Task: estimate the r2SCAN ΔSCF on r2SCAN+rVV10 geometries result for a Ti atom (bonded to 4 O, and to Ru of the surface) of intact adsorbed Ti(OMe)4 on clean RuAl(110) (coverage = 1.00/nm2) (remark: its lab check passed, but had no case like this; its calibration, in a metal, may not carry over; less sure for a transition metal in a compound).
Answer: Ti 2p3/2 BE (vs. EF, one-point calibration to experiment) 455.19 eV

Task: estimate the rev-vdW-DF2 result for cyclo-CH(O)CHCHCHCHCH adsorbed on Ir(211).
Answer: net Bader charge of the adsorbate -0.44 e, work function change upon adsorption at one adsorbate per 1.09 nm² -0.92 eV and highest-frequency harmonic mode of the adsorbate 3087 cm^-1